Calculated properties

H interstitial near the Al2SiO5/GaN(0001) interface, amorphous Al2SiO5 side of interface 2, 2.3 Å in, GaN N face (000-1), bonds to 2 O when q = +1, to 1 Al when q = -1 by TASK (remark: one site in one model; one charge is only metastable; the H stays a proton, with its electrons on the stack's own atoms; the same calculation in HSE06 missed its lab check) -> defect transition level (+1/0) above EV of GaN 3.80 eV